compound  symmetry  theory  states at the Fermi level [per eV per atom]
Ge1 Sc2 Te1  P63/mmc, no. 194  DFT (r2SCAN)  0.15
Au6 Pd1 V1  P4/mmm, no. 123  DFT (r2SCAN)  0.58
Ga8 Rh1 Y2  P4/mmm, no. 123  DFT (r2SCAN)  0.34
Au2 Ce3 Sb3  P63/mmc, no. 194  r2SCAN+rVV10  0.29
Ba3Pd2Au3  Cmcm  DFT (r2SCAN)  0.31
Pd1 Pt3 Te8  C2/m, no. 12  r2SCAN+rVV10  0.43
Ca1 Pb1 Pd1  P-62m, no. 189  DFT (r2SCAN)  0.48
Mg3 Rh4 V1  P4/mmm, no. 123  DFT (r2SCAN)  0.52